We ran r2SCAN on HSE06 geometries on the (F_{O}–H_{i}) defect complex in theta-Al2O3 (charge +1, spin 1/2, on the O site with 3 Al at a mean 1.83 Å, about C1 symmetry, nucleus: O with 1 H at 1.44 Å and 3 Al at 1.79 to 1.94 Å, 1.44 Å from the atom with the most spin) (remark: this charge is never the stable one) and found that its e²qQ/h for ¹⁷O is 1.05 MHz and its Voronoi spin population of the atom is 0.224 electrons. We ran r2SCAN on HSE06 geometries on Ag_{Hf} in ordered Hf0.5Zr0.5O2 (space group Pc, #7) (polar orthorhombic phase, Hf and Zr in alternate (001) planes, charge -2, spin 1/2, about C1 symmetry, nucleus: O with 1 Hf at 2.06 Å, 1 Zr at 2.06 Å and 1 Ag at 2.10 Å, 2.1 Å from the atom with the most spin) and found that its e²qQ/h for ¹⁷O is -3.51 MHz and its Voronoi spin population of the atom is 0.134 electrons. When the (P_{Ge}–Y_{Ge}) defect complex in alpha-quartz GeO2 (space group P3_121, #152) (charge +1, spin 1/2, about C1 symmetry, nucleus: O with 1 Ge at 1.71 Å and 1 Y at 2.06 Å, 2.87 Å from the atom with the most spin) is calculated with r2SCAN on HSE06 geometries (remark: a lower, rearranged state exists), the e²qQ/h for ¹⁷O is -5.31 MHz and the Voronoi spin population of the atom is 0.083 electrons. When Cu on Zn's site next to Ga on Zn's site in wurtzite ZnO (space group P63mc) (charge +1, spin 1/2, about C1 symmetry, nucleus: O with 1 Cu at 1.92 Å and 3 Zn at 1.96 to 2.00 Å, 1.92 Å from the atom with the most spin) is calculated with r2SCAN on HSE06 geometries, the e²qQ/h for ¹⁷O is -1.22 MHz and the Voronoi spin population of the atom is 0.069 electrons.